First-principles data

r²SCAN run on Ba₃HfMn₂O₉ (space group P3̄m1, No. 164), +1.5% shear strain between [0001] and [11-20] (remark: doubtful) finished: hole effective mass (harmonic mean over directions) = 1.366 m₀
GGA-PBEsol run on tin monotelluride (SnTe), free-standing 2D crystal finished: hole effective mass (harmonic mean over directions) = 0.047 m₀